Computed values

orthorhombic AlInBAs₃ (Pmn2₁)
functional: PET-OMAD-S (machine-learned potential)
remark: without LO-TO splitting
highest Γ-point phonon frequency: 586 cm-1